Calculated properties

amorphous HfO2 with 6.7 OH groups/nm², surface Hf atom (bonded to 6 O, and to 2 O of the adsorbate; 3.1 Å below the adsorbate-free surface's top heavy atom) beside reacted tBuCOOH (split into C5H9O2 (on Hf) and H (on O)), areal coverage of 0.84 per square nanometer | PBEsol ΔSCF on r²SCAN+rVV10 geometries (remark: its lab check passed, but had no case like this; one small patch, and a learned potential made the glass; its calibration, in a metal, may not carry over; other products may be lower; less sure for a transition metal in a compound) | hafnium 4f7/2 ionisation energy referred to the adsorbate-free surface's vacuum level after calibration against a single measured line 20.55 eV